Calculated properties

Task: estimate the SevenNet-l3i5 (machine-learned potential) result for a (11$\bar{2}$0)-oriented TiNb$_3$C$_2$Ge$_2$ surface (P3m1, trigonal) (6.3-Å-thick slab).
Answer: surface energy σ 1.99 J m-2

Task: estimate the HSE06 result for CsRbPtBi2 (Cmcm).
Answer: formation energy -0.48 eV per atom